We ran r2SCAN+DMFT at 600 K with no U on the anions, paramagnetic, from the conductivity under 0.5 eV on Sc5Ti3N8 in R-3m and found that its plasma energy of the conductivity under 0.5 eV by DMFT is 5.11 eV.
We ran r2SCAN+DMFT at 600 K with a fixed double counting, paramagnetic, from the conductivity under 0.5 eV on the Co-Ni compound Co3Ni in Pm-3m, no. 221 (double counting: fixed, bands: r2scan, kelvin: 600, wavelength: 5000) and found that its plasma energy of the conductivity under 0.5 eV by DMFT is 6.58 eV.
When the Ho-Fe-Ga compound HoFe6Ga6 in Immm, no. 71 is calculated with r2SCAN+DMFT at 600 K with a fixed double counting, paramagnetic, from the conductivity under 0.5 eV, the plasma energy of the conductivity under 0.5 eV by DMFT is 3.84 eV.
We ran r2SCAN+DMFT at 600 K with J = 1 eV and a fixed double counting, paramagnetic, from the conductivity under 0.5 eV on the Ti-Fe compound TiFe7 in Im-3m, no. 229 (j: 1.0, double counting: fixed, bands: r2scan, kelvin: 600, wavelength: 5000) and found that its plasma energy of the conductivity under 0.5 eV by DMFT is 4.77 eV.
We ran r2SCAN+DMFT at 600 K with a fixed double counting, paramagnetic, from the conductivity under 0.5 eV on YCo2Ga3 in Cmcm and found that its plasma energy of the conductivity under 0.5 eV by DMFT is 4.04 eV.
When the Hf-Mn compound HfMn3 in P3m1, no. 156 is calculated with r2SCAN+DMFT at 600 K with a fixed double counting, paramagnetic, from the conductivity under 0.5 eV, the plasma energy of the conductivity under 0.5 eV by DMFT is 4.07 eV.
We ran r2SCAN+DMFT at 600 K with a U on the anions, paramagnetic, from the conductivity under 0.5 eV on monoclinic V2O3 (double counting: following, bands: r2scan, kelvin: 600, wavelength: 633) (remark: as a metal, which may be false) and found that its plasma energy of the conductivity under 0.5 eV by DMFT is 1.44 eV.
We ran r2SCAN+DMFT at 600 K with a fixed double counting, paramagnetic, from the conductivity under 0.5 eV on the scandium iron boride Sc3Fe7B2 in R-3m, no. 166 and found that its plasma energy of the conductivity under 0.5 eV by DMFT is 4.43 eV.
When the manganese gallium germanide MnGaGe in P4/nmm, no. 129 is calculated with r2SCAN+DMFT at 600 K with a fixed double counting, paramagnetic, from the conductivity under 0.5 eV, the plasma energy of the conductivity under 0.5 eV by DMFT is 3.05 eV.
When the manganese arsenide Mn3As in Cmcm, no. 63 is calculated with r2SCAN+DMFT at 600 K with no U on the anions and a fixed double counting, paramagnetic, from the conductivity under 0.5 eV, the plasma energy of the conductivity under 0.5 eV by DMFT is 3.23 eV.
When the calcium iridium oxide CaIr2O6 in P-31m, no. 162 is calculated with r2SCAN+DMFT at 600 K with no U on the anions, paramagnetic, from the conductivity under 0.5 eV (remark: as a metal, which may be false), the plasma energy of the conductivity under 0.5 eV by DMFT is 2.23 eV.
When the Mn-Cu compound MnCu3 in Pm-3m, no. 221 is calculated with r2SCAN+DMFT at 600 K with a fixed double counting, paramagnetic, from the conductivity under 0.5 eV, the plasma energy of the conductivity under 0.5 eV by DMFT is 4.60 eV.
We ran r2SCAN+DMFT at 600 K with no U on the anions, paramagnetic, from the conductivity under 0.5 eV on the scandium titanium nitride ScTi4N6 in C2/m, no. 12 (double counting: following, bands: r2scan, kelvin: 600, wavelength: 5000) and found that its plasma energy of the conductivity under 0.5 eV by DMFT is 3.53 eV.
When the Mn-Fe-Ga compound Mn3Fe3Ga2 in Pmmm, no. 47 is calculated with r2SCAN+DMFT at 600 K with a fixed double counting, paramagnetic, from the conductivity under 0.5 eV, the plasma energy of the conductivity under 0.5 eV by DMFT is 4.01 eV.
We ran r2SCAN+DMFT at 600 K with a fixed double counting, paramagnetic, from the conductivity under 0.5 eV on Ti2Mn in Fd-3m (double counting: fixed, bands: r2scan, kelvin: 600, wavelength: 5000) and found that its plasma energy of the conductivity under 0.5 eV by DMFT is 3.58 eV.
When the Mg-Mn-Fe compound Mg2MnFe3 in P6_3/mmc, no. 194 (double counting: fixed, bands: r2scan, kelvin: 600, wavelength: 5000) is calculated with r2SCAN+DMFT at 600 K with a fixed double counting, paramagnetic, from the conductivity under 0.5 eV, the plasma energy of the conductivity under 0.5 eV by DMFT is 4.32 eV.
When the Gd-Fe-Ga compound GdFe4Ga8 in I4/mmm, no. 139 is calculated with r2SCAN+DMFT at 600 K with a fixed double counting, paramagnetic, from the conductivity under 0.5 eV, the plasma energy of the conductivity under 0.5 eV by DMFT is 3.95 eV.
We ran r2SCAN+DMFT at 600 K with no U on the anions, paramagnetic, from the conductivity under 0.5 eV on Ti3ON3 in I-43m and found that its plasma energy of the conductivity under 0.5 eV by DMFT is 2.54 eV.
We ran r2SCAN+DMFT at 600 K with a fixed double counting, paramagnetic, from the conductivity under 0.5 eV on the Fe-Ag compound FeAg in P4/mmm, no. 123 (double counting: fixed, bands: r2scan, kelvin: 600, wavelength: 5000) and found that its plasma energy of the conductivity under 0.5 eV by DMFT is 4.27 eV.